K4Na2Pd(HIO6)2·8H2O in P-1 by r2SCAN → formation energy -1.14 eV/atom
C17H15N3OS in P-1 by r2SCAN+rVV10 → formation energy -0.04 eV/atom